Calculated properties

When LiSrGaN2 (space group C2/m) is calculated with r2SCAN, the magnetic moment per atom is 0.00 μ_B/atom.
We ran r2SCAN on O3PoSr (space group Pna2_1, No. 33) and found that its magnetic moment per atom is 0.00 μ_B/atom.
We ran r2SCAN on O15TaTcW3 (space group P2_1, No. 4) and found that its magnetic moment per atom is 0.00 μ_B/atom.
When zinc orthoperiodate (Zn5I2O12) (space group P312, No. 149) is calculated with r2SCAN, the magnetic moment per atom is 0.00 μ_B/atom.
When AsCu2NaSe4 (space group I-42m, No. 121) is calculated with r2SCAN+rVV10, the magnetic moment per atom is 0.00 μ_B/atom.
When BNi4Pr (space group P6/mmm, No. 191) is calculated with r2SCAN (remark: 4f moments left out), the magnetic moment per atom is 0.00 μ_B/atom. In the lab, BNi4Pr (P6/mmm) shows a saturation moment per atom of 0.3 μB.
We ran r2SCAN+rVV10 on Hg3SeTe2 (space group P4_2/mmc, No. 131) and found that its magnetic moment per atom is 0.00 μ_B/atom.
When GaMo2Si5W (space group P1, No. 1) is calculated with r2SCAN, the magnetic moment per atom is 0.00 μ_B/atom.
When CdLa4Ni (space group F-43m, No. 216) is calculated with r2SCAN, the magnetic moment per atom is 0.00 μ_B/atom.
When calcium sulfite (CaSO3) (space group P-3, No. 147) is calculated with r2SCAN, the magnetic moment per atom is 0.00 μ_B/atom.
When SrGa2O4 (space group P21) is calculated with HSE06, the magnetic moment per atom is 0.00 μ_B/atom.
When FeGeMg3O6 (space group C2, No. 5) is calculated with HSE06, the magnetic moment per atom is 0.00 μ_B/atom.
We ran r2SCAN+D4 on Zr2(OH)2C (space group R-3m, No. 166) and found that its magnetic moment per atom is 0.00 μ_B/atom.
We ran r2SCAN on CaYMg17 (space group R3m) and found that its magnetic moment per atom is 0.00 μ_B/atom.
We ran r2SCAN+rVV10 on SbScTi (space group Pnma, No. 62) and found that its magnetic moment per atom is 0.00 μ_B/atom.
When BaN2Si (space group Cmce, No. 64) is calculated with r2SCAN+rVV10, the magnetic moment per atom is 0.00 μ_B/atom.
When Al2O3 (space group C2/c) is calculated with r2SCAN, the magnetic moment per atom is 0.00 μ_B/atom.
When vulcanite CuTe (space group Pmmn) is calculated with r2SCAN, the magnetic moment per atom is 0.00 μ_B/atom.
We ran HSE06 on In2O5Si (space group Pnnm, No. 58) and found that its magnetic moment per atom is 0.00 μ_B/atom.
When As3CoMo2 (space group P6_3/mmc, No. 194) is calculated with r2SCAN (remark: the magnetic order is undecided), the magnetic moment per atom is 0.00 μ_B/atom.
We ran r2SCAN on samarium tantalum oxynitride (SmTaON2) (space group P2_12_12_1, No. 19) (remark: 4f moments left out) and found that its magnetic moment per atom is 0.00 μ_B/atom.
When Cd2Cr3IrS8 (space group R-3m, No. 166) is calculated with r2SCAN, the magnetic moment per atom is 0.00 μ_B/atom.
When BiPt6Sn (space group P4mm, No. 99) is calculated with r2SCAN, the magnetic moment per atom is 0.00 μ_B/atom.
We ran r2SCANh on CdSe2 (space group Pbca, No. 61) and found that its magnetic moment per atom is 0.00 μ_B/atom.